CrPd4Au3 (space group Pmma) by r2SCAN meta-GGA -> DOS at the Fermi level (SOC included) 0.71 per eV per atom
Co6Pt12Cu (space group R-3) by r2SCAN meta-GGA -> DOS at the Fermi level (SOC included) 0.82 per eV per atom, E_coh with spin-orbit coupling 5.01 eV atom⁻¹
HoCuPb (space group P63mc) by r2SCAN meta-GGA -> DOS at the Fermi level (SOC included) 0.12 per eV per atom
Rh4PdPt4 (space group I4/mmm) by r2SCAN meta-GGA -> DOS at the Fermi level (SOC included) 1.37 per eV per atom
GdOs2Al2B (space group P4/mmm) by r2SCAN meta-GGA -> DOS at the Fermi level (SOC included) 0.37 per eV per atom
Y2Ga3Sn3 (space group Pmmm) by r2SCAN meta-GGA -> DOS at the Fermi level (SOC included) 0.41 per eV per atom
V12Sn3Sb (space group Pmmm) by r2SCAN meta-GGA -> DOS at the Fermi level (SOC included) 0.61 per eV per atom
HfTeSe (space group P21/m) by r²SCAN+rVV10 -> DOS at the Fermi level (SOC included) 0.04 per eV per atom
Y2IrAs (space group Amm2) by r2SCAN meta-GGA -> DOS at the Fermi level (SOC included) 0.32 per eV per atom
W2MoTe2S4 (space group P-6m2) by r²SCAN+rVV10 -> DOS at the Fermi level (SOC included) 0.03 per eV per atom
MnNbTe2 (space group Cmce) by r²SCAN+rVV10 -> DOS at the Fermi level (SOC included) 0.25 per eV per atom
Ta3CrAl2C (space group Fd-3m) by r2SCAN meta-GGA -> DOS at the Fermi level (SOC included) 0.28 per eV per atom, E_coh with spin-orbit coupling 6.34 eV atom⁻¹
La2AuGe2 (space group C2/m) by r2SCAN meta-GGA -> DOS at the Fermi level (SOC included) 0.37 per eV per atom
gamma-brass Pt2Zn11 by r2SCAN meta-GGA -> DOS at the Fermi level (SOC included) 0.11 per eV per atom, E_coh with spin-orbit coupling 2.33 eV atom⁻¹
Ag3Sb4Te8 (space group C2/m) by r²SCAN+rVV10 -> DOS at the Fermi level (SOC included) 0.46 per eV per atom
Y4SnSbN (space group Cmcm) by r²SCAN+rVV10 -> DOS at the Fermi level (SOC included) 0.44 per eV per atom
NiAu2GaO4 (space group P-3m1) by r²SCAN+U -> DOS at the Fermi level (SOC included) 0.36 per eV per atom
Zr6AlTe2 (space group P-62m) by r2SCAN meta-GGA -> DOS at the Fermi level (SOC included) 0.75 per eV per atom
MgAu2Zn2 (space group I4/mmm) by r2SCAN meta-GGA -> DOS at the Fermi level (SOC included) 0.29 per eV per atom
TiIrIn (space group C2/m) by r2SCAN meta-GGA -> DOS at the Fermi level (SOC included) 0.56 per eV per atom
Rh5IrIn6 (space group P2/m) by r2SCAN meta-GGA -> DOS at the Fermi level (SOC included) 0.33 per eV per atom
ScOsB2 (space group Pnma) by r2SCAN meta-GGA -> DOS at the Fermi level (SOC included) 0.28 per eV per atom, E_coh with spin-orbit coupling 6.78 eV atom⁻¹
Y6Fe2Au (space group Immm) by r2SCAN meta-GGA -> DOS at the Fermi level (SOC included) 0.85 per eV per atom
MgHf2 (space group I4/mmm) by r2SCAN meta-GGA -> DOS at the Fermi level (SOC included) 0.42 per eV per atom, E_coh with spin-orbit coupling 4.57 eV atom⁻¹
La3Au2In9 (space group Immm) by r2SCAN meta-GGA -> DOS at the Fermi level (SOC included) 0.34 per eV per atom
Sr2Pt3ZnGe4 (space group P-4m2) by r2SCAN meta-GGA -> DOS at the Fermi level (SOC included) 0.39 per eV per atom
Ta3Rh4Cu (space group Pmma) by r2SCAN meta-GGA -> DOS at the Fermi level (SOC included) 0.59 per eV per atom, E_coh with spin-orbit coupling 6.39 eV atom⁻¹
WMnFeGa (space group F-43m) by r2SCAN meta-GGA -> DOS at the Fermi level (SOC included) 0.28 per eV per atom
CaNi4Ir (space group Cmmm) by r2SCAN meta-GGA -> DOS at the Fermi level (SOC included) 1.01 per eV per atom, E_coh with spin-orbit coupling 4.59 eV atom⁻¹
SrMgPt2Ga2 (space group P-3m1) by r2SCAN meta-GGA -> DOS at the Fermi level (SOC included) 0.37 per eV per atom
La6AuGa (space group I4/mmm) by r2SCAN meta-GGA -> DOS at the Fermi level (SOC included) 0.98 per eV per atom
Li2SrAg2Sb2 (space group R-3m) by r2SCAN meta-GGA -> DOS at the Fermi level (SOC included) 0.09 per eV per atom